## YZn3 [Pnma, #62], r2SCAN-optimized geometry with lattice parameters b < a < c
r2SCAN + Boltzmann transport with a constant relaxation time results
remark: this method missed its lab check on Hall coefficients for a constant mean free path
low-field Hall coefficient R0 for H ∥ a at T = 295 K: 5.59 ×10⁻¹⁰ m³/C
ordinary low-field Hall coefficient RH for B ∥ b at 295 K (negative for electrons): 1.15 ×10⁻¹⁰ m³/C
ordinary part of the weak-field Hall coefficient at 295 K for H//c (RH < 0 if electron-like): 4.86 ×10⁻¹⁰ m³/C
direction-averaged initial slope dρ_H/dB of the ordinary Hall resistivity at 295 K (negative if electron-like): 3.87 ×10⁻¹⁰ m³/C

## CsCl-type ScRh, relaxed using the r2SCAN functional
r2SCAN + spin-orbit coupling + Boltzmann transport with a constant mean free path results
remark: the same calculation in r2SCAN missed its lab check
ordinary RH (295 K, B → 0): 1.61 ×10⁻¹⁰ m³/C

## Li2MgTl [Fm-3m]
r2SCAN + Boltzmann transport with electron-phonon scattering results
remark: this method missed its lab check on Hall coefficients for a constant mean free path
ordinary RH (295 K, B → 0): 1.32 ×10⁻¹⁰ m³/C
Hall mobility limited by electron-phonon scattering at T = 295 K: 12 cm² V⁻¹ s⁻¹

## NiAs-type PdSb, relaxed using the r2SCAN functional
r2SCAN + Boltzmann transport with a constant mean free path results
remark: this method missed its lab check
low-field Hall coefficient R0 for H ∥ a at T = 295 K: -0.416 ×10⁻¹⁰ m³/C
ordinary part of the weak-field Hall coefficient at 295 K for H//c (RH < 0 if electron-like): -2.03 ×10⁻¹⁰ m³/C
direction-averaged initial slope dρ_H/dB of the ordinary Hall resistivity at 295 K (negative if electron-like): -0.953 ×10⁻¹⁰ m³/C

## Hf4Al3 [P6/mmm, #191], relaxed using the r2SCAN functional
HSE06 + Boltzmann transport with a constant relaxation time results
remark: the same calculation in r2SCAN missed its lab check on Hall coefficients for a constant mean free path; the mean Hall coefficient's sign depends on the scattering that is assumed; so anisotropic that a polycrystal's value can lie far from the mean
low-field Hall coefficient R0 for H ∥ a at T = 295 K: 4.71 ×10⁻¹⁰ m³/C
ordinary part of the weak-field Hall coefficient at 295 K for H//c (RH < 0 if electron-like): -24.4 ×10⁻¹⁰ m³/C
direction-averaged initial slope dρ_H/dB of the ordinary Hall resistivity at 295 K (negative if electron-like): -5.01 ×10⁻¹⁰ m³/C

## Li2Ca2Ta3O10 [I4/mmm, #139], relaxed using the r2SCAN functional
HSE06 + Boltzmann transport with a constant mean free path results
remark: the same calculation in r2SCAN missed its lab check; so anisotropic that a polycrystal's value can lie far from the mean; numerically unsure, as it hardly conducts in one direction
low-field Hall coefficient R0 for H ∥ a at T = 295 K: -12.1 ×10⁻¹⁰ m³/C
ordinary part of the weak-field Hall coefficient at 295 K for H//c (RH < 0 if electron-like): -12.8 ×10⁻¹⁰ m³/C
direction-averaged initial slope dρ_H/dB of the ordinary Hall resistivity at 295 K (negative if electron-like): -12.3 ×10⁻¹⁰ m³/C

## SrPtIn2 [Cmcm, #63], r2SCAN-relaxed structure, a < c < b
PBEsol + Boltzmann transport with a constant relaxation time results
remark: the same calculation in r2SCAN missed its lab check on Hall coefficients for a constant mean free path
low-field Hall coefficient R0 for H ∥ a at T = 295 K: -4.66 ×10⁻¹⁰ m³/C
ordinary low-field Hall coefficient RH for B ∥ b at 295 K (negative for electrons): 2.44 ×10⁻¹⁰ m³/C
ordinary part of the weak-field Hall coefficient at 295 K for H//c (RH < 0 if electron-like): -0.919 ×10⁻¹⁰ m³/C
direction-averaged initial slope dρ_H/dB of the ordinary Hall resistivity at 295 K (negative if electron-like): -1.04 ×10⁻¹⁰ m³/C

## delta-Pd2Al3 [P-3m1], r2SCAN structure
PBEsol + Boltzmann transport with a constant relaxation time results
remark: the same calculation in r2SCAN missed its lab check on Hall coefficients for a constant mean free path
low-field Hall coefficient R0 for H ∥ a at T = 295 K: 2.65 ×10⁻¹⁰ m³/C
ordinary part of the weak-field Hall coefficient at 295 K for H//c (RH < 0 if electron-like): 3.69 ×10⁻¹⁰ m³/C
direction-averaged initial slope dρ_H/dB of the ordinary Hall resistivity at 295 K (negative if electron-like): 3.00 ×10⁻¹⁰ m³/C

## La5Ni6In11 [Cmmm], r2SCAN structure, axes c < a < b
r2SCAN + Boltzmann transport with a constant mean free path results
remark: this method missed its lab check; the bands' parts of the mean Hall coefficient nearly cancel, so unequal scattering could change even its sign; so anisotropic that a polycrystal's value can lie far from the mean
low-field Hall coefficient R0 for H ∥ a at T = 295 K: -3.27 ×10⁻¹⁰ m³/C
ordinary low-field Hall coefficient RH for B ∥ b at 295 K (negative for electrons): 13.3 ×10⁻¹⁰ m³/C
ordinary part of the weak-field Hall coefficient at 295 K for H//c (RH < 0 if electron-like): -8.53 ×10⁻¹⁰ m³/C
direction-averaged initial slope dρ_H/dB of the ordinary Hall resistivity at 295 K (negative if electron-like): 0.510 ×10⁻¹⁰ m³/C

## NbPdSi [Pnma, #62], r2SCAN-optimized geometry with lattice parameters b < a < c
r2SCAN + spin-orbit coupling + Boltzmann transport with a constant relaxation time results
remark: the same calculation in r2SCAN missed its lab check on Hall coefficients for a constant mean free path
low-field Hall coefficient R0 for H ∥ a at T = 295 K: -3.56 ×10⁻¹⁰ m³/C
ordinary low-field Hall coefficient RH for B ∥ b at 295 K (negative for electrons): -5.85 ×10⁻¹⁰ m³/C
ordinary part of the weak-field Hall coefficient at 295 K for H//c (RH < 0 if electron-like): -2.67 ×10⁻¹⁰ m³/C
direction-averaged initial slope dρ_H/dB of the ordinary Hall resistivity at 295 K (negative if electron-like): -4.02 ×10⁻¹⁰ m³/C

## B2 LaIn, relaxed using the r2SCAN functional
LAK + Boltzmann transport with a constant relaxation time results
remark: the same calculation in r2SCAN missed its lab check on Hall coefficients for a constant mean free path; the lattice has imaginary phonons at 295 K in one or more functionals; the mean Hall coefficient's sign depends on the scattering that is assumed
ordinary RH (295 K, B → 0): -12.3 ×10⁻¹⁰ m³/C

## OsGe2 [C2/m, #12], r2SCAN-optimized geometry with lattice parameters b < c < a
r2SCAN + spin-orbit coupling + Boltzmann transport with a constant mean free path results
remark: the same calculation in r2SCAN missed its lab check; its Fermi surface is small, so slight doping could change this greatly; it has a gap, or nearly one, in some functional, so may be no metal; a component's sign depends on the scattering that is assumed; so anisotropic that a polycrystal's value can lie far from the mean
direction-averaged initial slope dρ_H/dB of the ordinary Hall resistivity at 295 K (negative if electron-like): 12.0 ×10⁻¹⁰ m³/C

## ScAgSn [P-62m, #189], relaxed using the r2SCAN functional
PBEsol + Boltzmann transport with a constant relaxation time results
remark: the same calculation in r2SCAN missed its lab check on Hall coefficients for a constant mean free path; so anisotropic that a polycrystal's value can lie far from the mean
low-field Hall coefficient R0 for H ∥ a at T = 295 K: -5.54 ×10⁻¹⁰ m³/C
ordinary part of the weak-field Hall coefficient at 295 K for H//c (RH < 0 if electron-like): 64.0 ×10⁻¹⁰ m³/C
direction-averaged initial slope dρ_H/dB of the ordinary Hall resistivity at 295 K (negative if electron-like): 17.6 ×10⁻¹⁰ m³/C

## PtHg2 [P4/mmm, #123]
PBEsol + Boltzmann transport with electron-phonon scattering results
remark: the same calculation in r2SCAN missed its lab check on Hall coefficients for a constant mean free path; the lattice has imaginary phonons at 295 K in one or more functionals
low-field Hall coefficient R0 for H ∥ a at T = 295 K: -0.484 ×10⁻¹⁰ m³/C
ordinary part of the weak-field Hall coefficient at 295 K for H//c (RH < 0 if electron-like): 0.406 ×10⁻¹⁰ m³/C
direction-averaged initial slope dρ_H/dB of the ordinary Hall resistivity at 295 K (negative if electron-like): -0.187 ×10⁻¹⁰ m³/C
lattice-scattering-limited Hall mobility at 295 K based on averages over directions: 2.3 cm² V⁻¹ s⁻¹

## primitive tetragonal LuRh4B4, relaxed using the r2SCAN functional
r2SCAN + Boltzmann transport with a constant relaxation time results
remark: this method missed its lab check on Hall coefficients for a constant mean free path
low-field Hall coefficient R0 for H ∥ a at T = 295 K: -0.454 ×10⁻¹⁰ m³/C
ordinary part of the weak-field Hall coefficient at 295 K for H//c (RH < 0 if electron-like): -2.58 ×10⁻¹⁰ m³/C
direction-averaged initial slope dρ_H/dB of the ordinary Hall resistivity at 295 K (negative if electron-like): -1.16 ×10⁻¹⁰ m³/C

## ScRuP [P-62m, #189], relaxed using the r2SCAN functional
r2SCAN + spin-orbit coupling + Boltzmann transport with a constant mean free path results
remark: the same calculation in r2SCAN missed its lab check; so anisotropic that a polycrystal's value can lie far from the mean
low-field Hall coefficient R0 for H ∥ a at T = 295 K: -2.99 ×10⁻¹⁰ m³/C
ordinary part of the weak-field Hall coefficient at 295 K for H//c (RH < 0 if electron-like): 53.4 ×10⁻¹⁰ m³/C
direction-averaged initial slope dρ_H/dB of the ordinary Hall resistivity at 295 K (negative if electron-like): 15.8 ×10⁻¹⁰ m³/C

## Mo3Re2C [P4132], r2SCAN structure
r2SCAN + spin-orbit coupling + Boltzmann transport with a constant mean free path results
remark: the same calculation in r2SCAN missed its lab check
ordinary RH (295 K, B → 0): -1.26 ×10⁻¹⁰ m³/C

## CaHg2 [P6/mmm, #191], relaxed using the r2SCAN functional
r2SCAN + Boltzmann transport with a constant mean free path results
remark: this method missed its lab check
low-field Hall coefficient R0 for H ∥ a at T = 295 K: 0.342 ×10⁻¹⁰ m³/C
ordinary part of the weak-field Hall coefficient at 295 K for H//c (RH < 0 if electron-like): 8.57 ×10⁻¹⁰ m³/C
direction-averaged initial slope dρ_H/dB of the ordinary Hall resistivity at 295 K (negative if electron-like): 3.08 ×10⁻¹⁰ m³/C

## CaRh2P2 [I4/mmm, #139], relaxed using the r2SCAN functional
r2SCAN + spin-orbit coupling + Boltzmann transport with a constant mean free path results
remark: the same calculation in r2SCAN missed its lab check; so anisotropic that a polycrystal's value can lie far from the mean
low-field Hall coefficient R0 for H ∥ a at T = 295 K: 0.191 ×10⁻¹⁰ m³/C
ordinary part of the weak-field Hall coefficient at 295 K for H//c (RH < 0 if electron-like): 1.66 ×10⁻¹⁰ m³/C
direction-averaged initial slope dρ_H/dB of the ordinary Hall resistivity at 295 K (negative if electron-like): 0.680 ×10⁻¹⁰ m³/C

## LaRh3 [R-3m, #166], relaxed using the r2SCAN functional
PBEsol + Boltzmann transport with a constant mean free path results
remark: the same calculation in r2SCAN missed its lab check
low-field Hall coefficient R0 for H ∥ a at T = 295 K: 0.278 ×10⁻¹⁰ m³/C
ordinary part of the weak-field Hall coefficient at 295 K for H//c (RH < 0 if electron-like): 0.857 ×10⁻¹⁰ m³/C
direction-averaged initial slope dρ_H/dB of the ordinary Hall resistivity at 295 K (negative if electron-like): 0.471 ×10⁻¹⁰ m³/C

## D019 Al3Y [P6_3/mmc, #194], relaxed using the r2SCAN functional
r2SCAN + spin-orbit coupling + Boltzmann transport with a constant relaxation time results
remark: the same calculation in r2SCAN missed its lab check on Hall coefficients for a constant mean free path; so anisotropic that a polycrystal's value can lie far from the mean
low-field Hall coefficient R0 for H ∥ a at T = 295 K: 4.16 ×10⁻¹⁰ m³/C
ordinary part of the weak-field Hall coefficient at 295 K for H//c (RH < 0 if electron-like): 2.27 ×10⁻¹⁰ m³/C
direction-averaged initial slope dρ_H/dB of the ordinary Hall resistivity at 295 K (negative if electron-like): 3.53 ×10⁻¹⁰ m³/C

## BiPtSe [P2_13, #198], relaxed using the r2SCAN functional
PBEsol + Boltzmann transport with a constant relaxation time results
remark: the same calculation in r2SCAN missed its lab check on Hall coefficients for a constant mean free path; the mean Hall coefficient's sign depends on the scattering that is assumed
ordinary RH (295 K, B → 0): -3.72 ×10⁻¹⁰ m³/C

## RbAu4In6 [P-6m2], r2SCAN structure
r2SCAN + Boltzmann transport with a constant mean free path results
remark: this method missed its lab check
low-field Hall coefficient R0 for H ∥ a at T = 295 K: 2.00 ×10⁻¹⁰ m³/C
ordinary part of the weak-field Hall coefficient at 295 K for H//c (RH < 0 if electron-like): 7.76 ×10⁻¹⁰ m³/C
direction-averaged initial slope dρ_H/dB of the ordinary Hall resistivity at 295 K (negative if electron-like): 3.92 ×10⁻¹⁰ m³/C

## NaCl-type YS, relaxed using the r2SCAN functional
r2SCAN + spin-orbit coupling + Boltzmann transport with a constant relaxation time results
remark: the same calculation in r2SCAN missed its lab check on Hall coefficients for a constant mean free path
ordinary RH (295 K, B → 0): -2.23 ×10⁻¹⁰ m³/C